Relaxed structures from a DFT study of Co substituting for Ni at the Σ5 (210)[001] symmetric tilt grain boundary in fluorite NiSi2

They can include metastable forms and reference structures, such as a clean host or a free molecule. Learned potentials proposed many of the starting structures, and made any amorphous part.

A slab (CoNi83Si168), relaxed in r2SCAN with the first 42 atoms held:
252
Lattice="10.7722 0 0 5.3861 12.0437 0 0 0 38.74" pbc="T T F"
Si 4.012 5.509 17.195
Si 6.872 5.541 17.186
Si 9.374 5.605 17.165
Si 12.158 5.59 17.237
Si 12.091 11.531 17.195
Si 6.681 11.626 17.165
Si 9.465 11.612 17.237
Si 14.951 11.562 17.186
Ni 5.518 3.776 17.561
Ni 10.69 3.77 17.592
Ni 7.997 9.792 17.592
Ni 13.597 9.798 17.561
Si 9.658 1.778 18.172
Si 6.965 7.8 18.172
Si 6.601 1.78 18.279
Si 3.908 7.803 18.279
Si 2.777 2.06 18.673
Si 10.856 8.082 18.673
Si 12.164 4.05 19.293
Si 4.039 4.059 19.288
Ni 2.717 5.968 19.281
Si 9.471 10.072 19.293
Si 12.118 10.081 19.288
Ni 10.796 11.989 19.281
Si 9.286 4.133 19.361
Si 6.593 10.155 19.361
Si 6.804 3.947 19.474
Si 14.883 9.969 19.474
Ni 10.624 0.05 19.753
Ni 7.931 6.073 19.753
Si 1.223 1.742 20.458
Si 4.324 1.721 20.476
Ni 6.716 1.801 20.549
Si 9.167 1.834 20.487
Si 12.403 7.743 20.476
Ni 4.023 7.823 20.549
Si 9.302 7.764 20.458
Si 6.474 7.856 20.487
Ni 10.736 3.636 21.116
Ni 8.043 9.658 21.116
Ni 5.267 3.76 21.173
Ni 13.346 9.782 21.173
Si 9.402 1.752 6.486
Si 9.519 7.598 6.478
Si 0.992 2.156 6.804
Si 7.198 7.991 6.792
Ni 10.76 0.051 7.128
Ni 8.179 5.843 7.14
Si 9.738 4.063 7.47
Ni 8.865 9.553 7.479
Si 6.565 4.194 7.57
Si 12.326 10.144 7.569
Si 14.812 10.206 7.585
Si 6.719 10.276 7.551
Si 4.043 4.232 7.674
Ni 12.255 4.207 7.716
Ni 10.965 8.315 8.13
Ni 2.843 2.299 8.207
Ni 7.953 2.346 8.164
Co 5.427 8.411 8.2
Si 6.638 0.436 8.511
Si 4.13 0.485 8.636
Si 12.225 6.434 8.575
Si 4.045 6.605 8.643
Si 1.432 0.58 8.769
Si 9.357 0.581 8.781
Si 6.726 6.54 8.77
Si 9.506 6.594 8.8
Ni 8.106 10.846 9.44
Ni 5.359 4.841 9.538
Ni 10.75 4.787 9.5
Ni 13.493 10.836 9.515
Si 9.454 9.017 9.745
Si 1.403 3.03 9.864
Si 6.712 3.024 9.918
Si 9.388 2.981 9.884
Si 4.074 8.999 9.915
Si 6.749 9.027 9.919
Si 12.155 9.012 9.915
Si 4.087 2.966 9.958
Ni 5.444 1.176 10.542
Ni 13.467 7.196 10.522
Ni 10.793 1.217 10.551
Ni 8.104 7.228 10.578
Si 6.747 11.441 11.136
Si 9.467 11.455 11.131
Si 6.755 5.449 11.187
Si 9.435 5.43 11.177
Si 12.146 5.423 11.158
Si 4.026 5.451 11.2
Si 12.127 11.444 11.175
Si 14.847 11.459 11.18
Ni 8.09 3.623 11.75
Ni 2.725 3.617 11.791
Ni 5.402 9.643 11.768
Ni 10.777 9.639 11.751
Si 1.355 1.838 12.32
Si 4.075 1.802 12.309
Si 6.761 1.805 12.309
Si 9.44 1.827 12.316
Si 4.048 7.835 12.292
Si 12.13 7.834 12.291
Si 6.754 7.853 12.326
Si 9.445 7.857 12.329
Ni 2.714 0.039 12.939
Ni 8.094 0.031 12.976
Ni 5.397 6.068 12.981
Ni 10.805 6.058 12.969
Si 6.737 4.255 13.523
Si 9.454 4.262 13.521
Si 6.763 10.285 13.522
Si 14.821 10.274 13.531
Si 12.137 4.25 13.571
Si 4.058 4.25 13.584
Si 9.438 10.274 13.552
Si 12.129 10.268 13.559
Ni 5.415 2.425 14.085
Ni 10.771 2.447 14.102
Ni 13.482 8.447 14.072
Ni 8.087 8.473 14.11
Si 1.378 0.687 14.74
Si 9.428 0.659 14.744
Si 6.735 6.691 14.747
Si 9.458 6.712 14.748
Si 6.758 0.648 14.755
Si 4.039 0.673 14.767
Si 4.059 6.673 14.756
Si 12.122 6.696 14.78
Ni 8.095 4.905 15.274
Ni 5.408 10.927 15.282
Ni 2.703 4.896 15.373
Ni 10.782 10.919 15.357
Si 4.081 3.055 15.943
Si 6.774 3.056 15.86
Si 9.42 3.098 15.859
Si 4.077 9.079 15.854
Si 6.73 9.118 15.86
Si 12.157 9.079 15.938
Si 12.103 3.086 15.955
Si 9.415 9.113 15.956
Ni 2.689 1.304 16.549
Ni 8.097 1.272 16.566
Ni 5.4 7.296 16.567
Ni 10.768 7.328 16.555
Si 12.157 5.449 21.507
Si 4.002 5.647 21.487
Si 9.464 11.47 21.507
Si 12.081 11.669 21.488
Si 9.384 5.472 21.585
Si 6.691 11.493 21.585
Si 6.712 5.463 21.666
Si 14.791 11.485 21.666
Ni 2.716 1.215 22.196
Ni 10.795 7.237 22.196
Ni 8.158 1.229 22.425
Ni 5.464 7.25 22.425
Si 1.356 3.011 22.842
Si 6.722 3.005 22.782
Si 9.435 9.033 22.842
Si 14.801 9.027 22.782
Si 4.016 3.033 22.876
Si 9.463 3.027 22.934
Si 6.77 9.048 22.934
Si 12.095 9.055 22.877
Ni 8.105 4.832 23.442
Ni 2.672 4.867 23.364
Ni 5.412 10.854 23.442
Ni 10.752 10.889 23.364
Si 1.389 0.596 24.016
Si 4.038 0.62 24.006
Si 9.468 6.618 24.016
Si 12.117 6.642 24.006
Si 6.737 0.591 24.078
Si 9.473 0.592 24.109
Si 4.044 6.613 24.079
Si 6.78 6.613 24.109
Ni 5.387 2.395 24.643
Ni 13.466 8.416 24.643
Ni 10.851 2.389 24.691
Ni 8.158 8.411 24.691
Si 4.049 4.213 25.195
Si 6.74 4.181 25.232
Si 9.461 4.191 25.241
Si 12.161 4.219 25.221
Si 6.768 10.213 25.241
Si 9.468 10.241 25.221
Si 12.128 10.235 25.195
Si 14.819 10.203 25.232
Ni 10.804 6.004 25.79
Ni 8.111 12.026 25.789
Ni 5.393 5.978 25.869
Ni 13.472 12 25.869
Si 4.073 1.769 26.445
Si 12.152 7.791 26.445
Si 1.395 1.757 26.468
Si 6.737 1.777 26.458
Si 9.444 1.756 26.452
Si 4.045 7.798 26.458
Si 6.751 7.778 26.452
Si 9.474 7.779 26.468
Ni 2.747 3.577 27.003
Ni 8.097 3.551 27.009
Ni 5.404 9.573 27.009
Ni 10.826 9.599 27.003
Si 9.424 5.381 27.587
Si 12.163 5.386 27.581
Si 6.731 11.403 27.587
Si 9.47 11.408 27.581
Si 6.749 5.339 27.677
Si 4.07 5.363 27.678
Si 12.149 11.384 27.678
Si 14.828 11.361 27.677
Ni 10.785 1.12 28.191
Ni 5.41 1.159 28.22
Ni 8.092 7.142 28.191
Ni 13.489 7.181 28.22
Si 1.338 2.936 28.802
Si 9.417 8.958 28.802
Si 4.052 2.944 28.889
Si 9.452 2.913 28.853
Si 6.759 8.934 28.852
Si 12.131 8.965 28.889
Si 6.771 2.967 28.96
Si 4.078 8.989 28.96
Ni 10.788 4.751 29.221
Ni 8.095 10.773 29.221
Ni 5.403 4.742 29.411
Ni 13.482 10.764 29.411
Si 3.986 0.49 29.995
Si 6.826 0.529 30.021
Si 12.065 6.512 29.996
Si 4.133 6.551 30.021
Si 9.499 0.49 30.105
Si 6.806 6.512 30.105
Si 1.239 0.382 30.211
Si 9.318 6.404 30.212
Ni 2.582 2.253 30.549
Ni 10.662 8.275 30.549
Ni 8.194 2.323 30.626
Ni 5.501 8.345 30.626
Si 9.597 4.1 31.179
Si 12.044 4.114 31.161
Si 6.904 10.121 31.179
Si 9.351 10.136 31.161
Si 4.049 4.039 31.254
Si 12.127 10.062 31.253
Ni 2.701 5.902 31.626
Ni 10.78 11.925 31.626
Si 6.528 1.873 32.073
Si 3.837 7.892 32.075
Si 4.155 1.773 32.237
Si 12.237 7.796 32.236

A slab (CoNi83Si168), relaxed in r2SCAN with the first 42 atoms held:
252
Lattice="10.7722 0 0 5.3861 12.0437 0 0 0 38.74" pbc="T T F"
Si 4.012 5.509 17.195
Si 6.872 5.541 17.186
Si 9.374 5.605 17.165
Si 12.158 5.59 17.237
Si 12.091 11.531 17.195
Si 6.681 11.626 17.165
Si 9.465 11.612 17.237
Si 14.951 11.562 17.186
Ni 5.518 3.776 17.561
Ni 10.69 3.77 17.592
Ni 7.997 9.792 17.592
Ni 13.597 9.798 17.561
Si 9.658 1.778 18.172
Si 6.965 7.8 18.172
Si 6.601 1.78 18.279
Si 3.908 7.803 18.279
Si 2.777 2.06 18.673
Si 10.856 8.082 18.673
Si 12.164 4.05 19.293
Si 4.039 4.059 19.288
Ni 2.717 5.968 19.281
Si 9.471 10.072 19.293
Si 12.118 10.081 19.288
Ni 10.796 11.989 19.281
Si 9.286 4.133 19.361
Si 6.593 10.155 19.361
Si 6.804 3.947 19.474
Si 14.883 9.969 19.474
Ni 10.624 0.05 19.753
Ni 7.931 6.073 19.753
Si 1.223 1.742 20.458
Si 4.324 1.721 20.476
Ni 6.716 1.801 20.549
Si 9.167 1.834 20.487
Si 12.403 7.743 20.476
Ni 4.023 7.823 20.549
Si 9.302 7.764 20.458
Si 6.474 7.856 20.487
Ni 10.736 3.636 21.116
Ni 8.043 9.658 21.116
Ni 5.267 3.76 21.173
Ni 13.346 9.782 21.173
Si 1.456 1.576 6.483
Si 6.711 7.743 6.523
Si 9.906 1.975 6.748
Si 9.11 8.106 6.797
Co 8.075 6.083 7.139
Ni 5.486 11.871 7.136
Ni 11.562 3.524 7.487
Si 9.422 4.282 7.5
Si 7.035 10.085 7.463
Si 4.251 4.114 7.567
Si 6.732 4.244 7.573
Si 14.656 10.207 7.567
Ni 9.515 10.186 7.692
Si 12.137 10.232 7.662
Ni 2.896 2.285 8.132
Ni 8.097 2.375 8.171
Ni 10.933 8.323 8.219
Ni 5.267 8.367 8.173
Si 3.958 6.457 8.517
Si 4.14 0.388 8.556
Si 6.712 0.545 8.621
Si 12.205 6.499 8.63
Si 9.434 0.512 8.761
Si 1.432 0.564 8.801
Si 6.697 6.593 8.787
Si 9.491 6.596 8.773
Ni 10.795 4.817 9.431
Ni 5.415 4.816 9.518
Ni 8.057 10.803 9.503
Ni 13.444 10.871 9.534
Si 1.385 2.992 9.745
Si 4.074 2.993 9.918
Si 6.752 2.985 9.912
Si 9.453 3.011 9.919
Si 6.697 8.999 9.891
Si 9.48 9.042 9.862
Si 14.792 9.048 9.921
Si 12.172 8.996 9.964
Ni 5.394 1.173 10.508
Ni 13.52 7.195 10.539
Ni 10.792 1.208 10.569
Ni 8.102 7.244 10.575
Si 9.443 5.424 11.134
Si 12.158 5.43 11.125
Si 4.046 5.422 11.176
Si 6.769 5.443 11.182
Si 6.739 11.45 11.174
Si 9.456 11.444 11.154
Si 12.106 11.47 11.198
Si 14.835 11.469 11.188
Ni 2.697 3.616 11.752
Ni 8.095 3.614 11.754
Ni 5.395 9.644 11.755
Ni 10.805 9.64 11.793
Si 1.362 1.837 12.325
Si 4.055 1.809 12.284
Si 6.741 1.807 12.291
Si 9.448 1.827 12.329
Si 4.066 7.825 12.308
Si 12.153 7.823 12.308
Si 6.746 7.852 12.328
Si 9.44 7.863 12.332
Ni 10.796 6.057 12.938
Ni 2.724 0.038 12.962
Ni 8.09 0.043 12.98
Ni 5.4 6.052 12.976
Si 6.743 4.249 13.524
Si 9.455 4.26 13.516
Si 6.762 10.285 13.523
Si 14.814 10.275 13.527
Si 4.048 4.245 13.559
Si 12.132 4.251 13.553
Si 9.443 10.274 13.57
Si 12.138 10.271 13.586
Ni 5.403 2.424 14.068
Ni 10.779 2.45 14.109
Ni 13.492 8.444 14.085
Ni 8.079 8.473 14.11
Si 1.38 0.691 14.747
Si 9.428 0.668 14.747
Si 6.735 6.682 14.744
Si 9.457 6.709 14.739
Si 4.041 0.674 14.778
Si 6.752 0.652 14.755
Si 4.064 6.667 14.756
Si 12.119 6.691 14.767
Ni 8.101 4.904 15.276
Ni 5.403 10.928 15.275
Ni 2.703 4.895 15.359
Ni 10.781 10.919 15.372
Si 4.079 3.055 15.937
Si 6.77 3.057 15.852
Si 9.423 3.097 15.86
Si 4.081 9.078 15.86
Si 6.726 9.12 15.862
Si 12.16 9.077 15.943
Si 12.107 3.089 15.956
Si 9.411 9.11 15.958
Ni 10.768 7.326 16.549
Ni 2.689 1.305 16.555
Ni 8.093 1.274 16.566
Ni 5.404 7.294 16.565
Si 12.157 5.449 21.507
Si 4.002 5.648 21.487
Si 9.464 11.471 21.507
Si 12.081 11.669 21.487
Si 9.384 5.471 21.585
Si 6.691 11.493 21.585
Si 6.712 5.464 21.666
Si 14.791 11.485 21.666
Ni 2.716 1.215 22.196
Ni 10.795 7.237 22.195
Ni 8.157 1.229 22.425
Ni 5.464 7.251 22.425
Si 1.356 3.011 22.842
Si 6.722 3.005 22.782
Si 9.435 9.033 22.843
Si 14.801 9.027 22.782
Si 4.016 3.033 22.877
Si 9.463 3.027 22.934
Si 6.77 9.049 22.934
Si 12.095 9.055 22.876
Ni 8.105 4.832 23.442
Ni 2.672 4.867 23.364
Ni 5.412 10.854 23.442
Ni 10.751 10.889 23.364
Si 1.389 0.596 24.016
Si 4.038 0.62 24.006
Si 9.468 6.618 24.016
Si 12.117 6.642 24.006
Si 6.737 0.591 24.079
Si 9.473 0.592 24.109
Si 4.044 6.613 24.078
Si 6.78 6.614 24.109
Ni 5.387 2.395 24.643
Ni 13.466 8.416 24.643
Ni 10.851 2.389 24.691
Ni 8.158 8.411 24.691
Si 4.049 4.213 25.195
Si 6.74 4.181 25.232
Si 9.461 4.191 25.241
Si 12.161 4.219 25.221
Si 6.768 10.213 25.241
Si 9.468 10.241 25.221
Si 12.128 10.235 25.195
Si 14.819 10.203 25.232
Ni 10.803 6.004 25.789
Ni 8.11 12.026 25.79
Ni 5.393 5.979 25.869
Ni 13.472 12 25.869
Si 4.073 1.769 26.445
Si 12.152 7.791 26.445
Si 1.395 1.757 26.468
Si 6.737 1.776 26.458
Si 9.444 1.756 26.452
Si 4.044 7.798 26.458
Si 6.751 7.778 26.452
Si 9.474 7.779 26.468
Ni 2.747 3.577 27.003
Ni 8.096 3.551 27.009
Ni 5.403 9.572 27.009
Ni 10.826 9.599 27.003
Si 9.424 5.381 27.587
Si 12.163 5.386 27.581
Si 6.731 11.403 27.587
Si 9.47 11.408 27.581
Si 6.749 5.339 27.677
Si 4.069 5.363 27.678
Si 12.148 11.384 27.678
Si 14.828 11.361 27.677
Ni 10.785 1.12 28.191
Ni 5.409 1.159 28.22
Ni 8.092 7.142 28.191
Ni 13.489 7.181 28.22
Si 1.337 2.936 28.802
Si 9.417 8.958 28.802
Si 4.052 2.943 28.889
Si 9.452 2.913 28.852
Si 6.759 8.934 28.852
Si 12.131 8.965 28.889
Si 6.771 2.967 28.96
Si 4.078 8.989 28.96
Ni 10.788 4.751 29.221
Ni 8.095 10.773 29.221
Ni 5.403 4.742 29.411
Ni 13.482 10.764 29.411
Si 3.985 0.49 29.995
Si 6.826 0.529 30.021
Si 12.065 6.512 29.995
Si 4.133 6.551 30.021
Si 9.499 0.49 30.105
Si 6.806 6.512 30.105
Si 1.239 0.382 30.211
Si 9.318 6.404 30.211
Ni 2.582 2.253 30.549
Ni 10.661 8.275 30.549
Ni 8.194 2.323 30.626
Ni 5.501 8.345 30.626
Si 9.597 4.1 31.179
Si 12.043 4.114 31.16
Si 6.904 10.121 31.179
Si 9.351 10.136 31.161
Si 4.048 4.039 31.254
Si 12.127 10.061 31.254
Ni 2.701 5.903 31.626
Ni 10.78 11.925 31.626
Si 6.529 1.872 32.074
Si 3.836 7.893 32.074
Si 4.156 1.774 32.237
Si 12.235 7.796 32.237

A slab (CoNi83Si168), relaxed in r2SCAN with the first 42 atoms held:
252
Lattice="10.7722 0 0 5.3861 12.0437 0 0 0 38.74" pbc="T T F"
Si 4.012 5.509 17.195
Si 6.872 5.541 17.186
Si 9.374 5.605 17.165
Si 12.158 5.59 17.237
Si 12.091 11.531 17.195
Si 6.681 11.626 17.165
Si 9.465 11.612 17.237
Si 14.951 11.562 17.186
Ni 5.518 3.776 17.561
Ni 10.69 3.77 17.592
Ni 7.997 9.792 17.592
Ni 13.597 9.798 17.561
Si 9.658 1.778 18.172
Si 6.965 7.8 18.172
Si 6.601 1.78 18.279
Si 3.908 7.803 18.279
Si 2.777 2.06 18.673
Si 10.856 8.082 18.673
Si 12.164 4.05 19.293
Si 4.039 4.059 19.288
Ni 2.717 5.968 19.281
Si 9.471 10.072 19.293
Si 12.118 10.081 19.288
Ni 10.796 11.989 19.281
Si 9.286 4.133 19.361
Si 6.593 10.155 19.361
Si 6.804 3.947 19.474
Si 14.883 9.969 19.474
Ni 10.624 0.05 19.753
Ni 7.931 6.073 19.753
Si 1.223 1.742 20.458
Si 4.324 1.721 20.476
Ni 6.716 1.801 20.549
Si 9.167 1.834 20.487
Si 12.403 7.743 20.476
Ni 4.023 7.823 20.549
Si 9.302 7.764 20.458
Si 6.474 7.856 20.487
Ni 10.736 3.636 21.116
Ni 8.043 9.658 21.116
Ni 5.267 3.76 21.173
Ni 13.346 9.782 21.173
Si 9.547 1.814 6.527
Si 6.812 7.784 6.503
Si 1.145 1.92 6.692
Si 9.211 8.016 6.703
Ni 8.113 5.984 7.154
Ni 5.436 11.961 7.157
Si 4.269 4.103 7.429
Si 9.479 4.094 7.53
Si 6.925 10.149 7.462
Si 6.701 4.182 7.581
Ni 9.347 10.105 7.646
Si 12.224 10.238 7.614
Si 14.696 10.217 7.576
Ni 2.835 2.392 8.137
Si 3.927 6.381 8.071
Ni 5.262 8.343 8.122
Ni 10.974 8.369 8.137
Ni 7.995 2.329 8.217
Si 4.077 0.42 8.555
Si 6.664 0.467 8.582
Si 12.261 6.586 8.618
Si 9.605 6.584 8.728
Si 9.38 0.539 8.77
Si 1.434 0.605 8.78
Si 6.65 6.58 8.755
Ni 10.852 4.79 9.391
Co 2.752 4.825 9.547
Ni 5.35 4.832 9.485
Ni 8.023 10.831 9.487
Ni 13.468 10.835 9.544
Si 1.365 2.949 9.835
Si 9.472 9.053 9.791
Si 4.107 2.925 9.907
Si 6.688 3.005 9.927
Si 9.459 3.008 9.88
Si 4.027 8.994 9.914
Si 6.693 8.99 9.858
Si 12.169 8.984 9.944
Ni 5.386 1.134 10.505
Ni 8.124 7.225 10.507
Ni 10.783 1.21 10.561
Ni 13.472 7.205 10.612
Si 9.474 5.42 11.105
Si 6.748 5.451 11.145
Si 9.434 11.429 11.147
Si 12.089 5.448 11.222
Si 6.726 11.455 11.177
Si 12.112 11.451 11.187
Si 14.84 11.451 11.186
Si 4.1 5.469 11.26
Ni 8.096 3.628 11.709
Ni 5.413 9.629 11.743
Ni 2.717 3.612 11.814
Ni 10.784 9.632 11.765
Si 1.36 1.84 12.322
Si 4.059 1.803 12.289
Si 6.746 1.8 12.271
Si 9.436 1.831 12.318
Si 4.072 7.831 12.319
Si 12.122 7.829 12.333
Si 6.78 7.851 12.301
Si 9.422 7.856 12.309
Ni 2.713 0.044 12.959
Ni 8.089 0.04 12.972
Ni 5.445 6.072 12.997
Ni 10.751 6.063 12.976
Si 6.761 4.252 13.517
Si 9.433 4.254 13.514
Si 6.761 10.283 13.519
Si 14.818 10.272 13.516
Si 4.071 4.259 13.575
Si 12.124 4.261 13.569
Si 9.438 10.28 13.56
Si 12.13 10.27 13.57
Ni 5.423 2.425 14.059
Ni 10.77 2.45 14.098
Ni 13.486 8.45 14.088
Ni 8.086 8.478 14.105
Si 1.374 0.692 14.749
Si 9.423 0.666 14.744
Si 6.759 0.649 14.754
Si 4.043 0.679 14.769
Si 4.07 6.675 14.754
Si 6.755 6.692 14.762
Si 9.44 6.716 14.763
Si 12.113 6.696 14.774
Ni 8.098 4.896 15.285
Ni 5.399 10.926 15.27
Ni 2.705 4.903 15.361
Ni 10.781 10.922 15.363
Si 4.084 3.055 15.932
Si 6.771 3.052 15.855
Si 9.423 3.094 15.86
Si 4.078 9.079 15.861
Si 6.725 9.123 15.859
Si 12.158 9.08 15.945
Si 12.106 3.089 15.952
Si 9.416 9.114 15.956
Ni 2.691 1.306 16.55
Ni 8.095 1.271 16.568
Ni 5.404 7.295 16.566
Ni 10.768 7.328 16.553
Si 12.157 5.448 21.507
Si 4.002 5.647 21.487
Si 9.464 11.471 21.508
Si 12.081 11.669 21.487
Si 9.383 5.471 21.586
Si 6.69 11.493 21.585
Si 6.712 5.463 21.666
Si 14.791 11.485 21.666
Ni 2.715 1.215 22.197
Ni 10.795 7.237 22.196
Ni 8.157 1.228 22.425
Ni 5.464 7.251 22.425
Si 1.356 3.011 22.843
Si 6.722 3.005 22.782
Si 9.435 9.033 22.842
Si 14.801 9.027 22.783
Si 4.016 3.032 22.876
Si 9.463 3.026 22.934
Si 6.77 9.048 22.934
Si 12.095 9.054 22.877
Ni 8.104 4.832 23.442
Ni 2.672 4.867 23.364
Ni 5.411 10.853 23.442
Ni 10.752 10.888 23.363
Si 1.389 0.596 24.017
Si 4.038 0.619 24.006
Si 9.468 6.618 24.016
Si 12.117 6.641 24.006
Si 6.737 0.59 24.079
Si 9.473 0.591 24.11
Si 4.044 6.612 24.079
Si 6.78 6.613 24.109
Ni 5.387 2.394 24.643
Ni 13.466 8.416 24.643
Ni 10.85 2.388 24.691
Ni 8.158 8.41 24.69
Si 4.049 4.213 25.195
Si 6.739 4.18 25.232
Si 9.46 4.191 25.241
Si 12.16 4.219 25.221
Si 6.768 10.213 25.241
Si 9.468 10.241 25.221
Si 12.128 10.235 25.195
Si 14.819 10.202 25.232
Ni 10.803 6.004 25.79
Ni 8.11 12.026 25.79
Ni 5.393 5.978 25.869
Ni 13.472 12 25.869
Si 4.072 1.769 26.446
Si 12.151 7.79 26.446
Si 1.395 1.757 26.468
Si 6.737 1.776 26.458
Si 9.444 1.756 26.452
Si 4.044 7.798 26.458
Si 6.751 7.778 26.452
Si 9.474 7.779 26.468
Ni 2.746 3.577 27.003
Ni 8.096 3.55 27.009
Ni 5.403 9.572 27.009
Ni 10.825 9.598 27.003
Si 9.424 5.381 27.587
Si 12.163 5.386 27.581
Si 6.731 11.402 27.587
Si 9.47 11.408 27.581
Si 6.749 5.339 27.678
Si 4.069 5.362 27.678
Si 12.148 11.384 27.678
Si 14.828 11.361 27.678
Ni 10.785 1.12 28.191
Ni 5.409 1.159 28.22
Ni 8.092 7.142 28.191
Ni 13.488 7.18 28.22
Si 1.337 2.936 28.802
Si 9.416 8.958 28.802
Si 4.051 2.943 28.889
Si 9.451 2.912 28.853
Si 6.758 8.934 28.853
Si 12.13 8.965 28.889
Si 6.771 2.966 28.961
Si 4.077 8.988 28.961
Ni 10.788 4.751 29.221
Ni 8.095 10.773 29.221
Ni 5.402 4.742 29.411
Ni 13.481 10.764 29.411
Si 3.985 0.489 29.996
Si 6.826 0.529 30.021
Si 12.064 6.511 29.996
Si 4.132 6.551 30.021
Si 9.499 0.49 30.105
Si 6.805 6.512 30.105
Si 1.239 0.382 30.212
Si 9.318 6.404 30.211
Ni 2.582 2.253 30.549
Ni 10.661 8.274 30.549
Ni 8.193 2.323 30.627
Ni 5.5 8.344 30.627
Si 9.597 4.099 31.179
Si 12.043 4.114 31.161
Si 6.904 10.121 31.179
Si 9.35 10.135 31.161
Si 4.048 4.039 31.254
Si 12.127 10.061 31.254
Ni 2.7 5.902 31.626
Ni 10.78 11.924 31.626
Si 6.529 1.871 32.075
Si 3.835 7.893 32.075
Si 4.156 1.774 32.237
Si 12.235 7.795 32.237
